First-principles data

Compound & Space group & Functional & ΔH$_f$ [eV/atom] \\
\hline
Ca2Ag5Zn5 & Cmmm & r2SCAN+rVV10 & -0.2 \\
PbIn4Te7 & Pmn21 & r2SCAN+rVV10 & -0.4 \\
La4PdCu3 & Pm & LDA & -0.3 \\
CuZn$_2$GaTe$_4$ & No. 121 & HSE06+D3 & -0.4 \\
LiIr$_2$Zn$_4$ & No. 139 & r²SCAN & -0.3 \\
NaSnN & No. 186 & HSE06+D3 & -0.2 \\
CaMg$_7$Zn$_4$O$_{12}$ & No. 156 & r2SCANh & -2.5 \\
Ca2PN3 & Cmce & r²SCAN & -1.3 \\